Computed values

HgCu2Ba2O4 (C2/m)
functional: r2SCAN meta-GGA
computed band gap: 1.8 eV

antiperovskite Rb3OBr, start: r²SCAN
functional: GW (G0W0 from r2SCAN)
computed band gap: 2.4 eV

Pd2SbTe (P-6m2)
functional: r2SCAN+rVV10
computed band gap: 0.0 eV

YGeB (I4_1md)
functional: r2SCAN meta-GGA
computed band gap: 0.0 eV